Computed values

Formula & Symmetry & Functional & Result \\
\hline
K2CaAs2O7 & No. 14 & DFT-r2SCAN & conduction-band density-of-states effective mass 0.52 mₑ; Nc at 300 K 9.4e+18 per cm³; E_CB2 − E_CB1 0.61 eV; hole mass 11 mₑ; hole DOS mass mdh 6.8 mₑ; valence band effective density of states Nv at 300 K 4.4e+20 per cm³ \\
Na4Sc3PuS8 & No. 166 & DFT-r2SCAN & conduction-band density-of-states effective mass 5.5 mₑ; Nc at 300 K 3.2e+20 per cm³; energy distance to the next-lowest conduction band with the same spin orientation 0.00 eV; separation between the spin-up and spin-down conduction band minima 0.09 eV; hole mass 17 mₑ; hole DOS mass mdh 5.7 mₑ \\
SrBi2S4 & No. 62 & r²SCAN+rVV10 & conduction-band density-of-states effective mass 1.4 mₑ; Nc at 300 K 4.2e+19 per cm³; E_CB2 − E_CB1 0.00 eV; hole mass 1.4 mₑ; hole DOS mass mdh 2.9 mₑ; valence band effective density of states Nv at 300 K 1.3e+20 per cm³ \\
SrLaInO4 & Pca21 & DFT-r2SCAN & conduction-band density-of-states effective mass 0.45 mₑ; Nc at 300 K 7.5e+18 per cm³; E_CB2 − E_CB1 0.52 eV; hole mass 1.3 mₑ; hole DOS mass mdh 2.7 mₑ; valence band effective density of states Nv at 300 K 1.1e+20 per cm³ \\
zinc fluorosilicate (ZnSiF6) & No. 148 & DFT-r2SCAN & conduction-band density-of-states effective mass 0.57 mₑ; Nc at 300 K 1.1e+19 per cm³; hole mass 4.9 mₑ; hole DOS mass mdh 12 mₑ; valence band effective density of states Nv at 300 K 9.8e+20 per cm³; valence-band separation Ev1 − Ev2 0.05 eV \\
Ag2Zr3OF12 & No. 166 & DFT-r2SCAN & conduction-band density-of-states effective mass 0.90 mₑ; Nc at 300 K 2.1e+19 per cm³; E_CB2 − E_CB1 0.65 eV; hole mass 31 mₑ; hole DOS mass mdh 24 mₑ; valence band effective density of states Nv at 300 K 2.9e+21 per cm³ \\
Mg4N2S & Cmcm & DFT-r2SCAN & conduction-band density-of-states effective mass 0.23 mₑ; Nc at 300 K 2.7e+18 per cm³; E_CB2 − E_CB1 0.10 eV; hole mass 1.0 mₑ; hole DOS mass mdh 3.5 mₑ; valence band effective density of states Nv at 300 K 1.6e+20 per cm³ \\
AsSF & P21/m & r²SCAN+rVV10 & conduction-band density-of-states effective mass 1.5 mₑ; Nc at 300 K 4.8e+19 per cm³; E_CB2 − E_CB1 0.00 eV; hole mass 1.4 mₑ; hole DOS mass mdh 3.3 mₑ; valence band effective density of states Nv at 300 K 1.5e+20 per cm³ \\
Ba4SrSn5O15 & P4/mmm & DFT-r2SCAN & conduction-band density-of-states effective mass 0.21 mₑ; Nc at 300 K 2.3e+18 per cm³; E_CB2 − E_CB1 0.89 eV; hole mass 2.6 mₑ; hole DOS mass mdh 3.4 mₑ; valence band effective density of states Nv at 300 K 1.6e+20 per cm³ \\
RbPdVS4 & I4/mcm & r²SCAN+rVV10 & conduction-band density-of-states effective mass 2.0 mₑ; Nc at 300 K 7.2e+19 per cm³; E_CB2 − E_CB1 0.23 eV; hole mass 3.1 mₑ; hole DOS mass mdh 3.9 mₑ; valence band effective density of states Nv at 300 K 1.9e+20 per cm³ \\
Cs2ZrI4Br2 & C2/m & r²SCAN+rVV10 & conduction-band density-of-states effective mass 4.0 mₑ; Nc at 300 K 2e+20 per cm³; E_CB2 − E_CB1 0.15 eV; hole mass 1.9 mₑ; hole DOS mass mdh 6.0 mₑ; valence band effective density of states Nv at 300 K 3.7e+20 per cm³ \\
La2ZnS4 & No. 11 & DFT-r2SCAN & conduction-band density-of-states effective mass 0.47 mₑ; Nc at 300 K 8.2e+18 per cm³; E_CB2 − E_CB1 1.28 eV; hole mass 0.70 mₑ; hole DOS mass mdh 1.2 mₑ; valence band effective density of states Nv at 300 K 3.5e+19 per cm³ \\
C10H26Cl2MgN6O8 & No. 2 & r²SCAN+rVV10 & conduction-band density-of-states effective mass 5.9 mₑ; Nc at 300 K 3.6e+20 per cm³; E_CB2 − E_CB1 0.37 eV; hole mass 6.5 mₑ; hole DOS mass mdh 9.7 mₑ; valence band effective density of states Nv at 300 K 7.6e+20 per cm³ \\
Mg3BeAl8O16 & No. 186 & DFT-r2SCAN & conduction-band density-of-states effective mass 0.41 mₑ; Nc at 300 K 6.6e+18 per cm³; E_CB2 − E_CB1 0.36 eV; hole mass 6.6 mₑ; hole DOS mass mdh 13 mₑ; valence band effective density of states Nv at 300 K 1.1e+21 per cm³ \\
C9H8Br2O & No. 14 & r²SCAN+rVV10 & conduction-band density-of-states effective mass 5.6 mₑ; Nc at 300 K 3.3e+20 per cm³; E_CB2 − E_CB1 0.00 eV; hole mass 4.0 mₑ; hole DOS mass mdh 7.2 mₑ; valence band effective density of states Nv at 300 K 4.8e+20 per cm³ \\
YAgS2 & No. 10 & DFT-r2SCAN & conduction-band density-of-states effective mass 1.5 mₑ; Nc at 300 K 4.6e+19 per cm³; E_CB2 − E_CB1 0.20 eV; hole mass 0.73 mₑ; hole DOS mass mdh 1.1 mₑ; valence band effective density of states Nv at 300 K 2.9e+19 per cm³ \\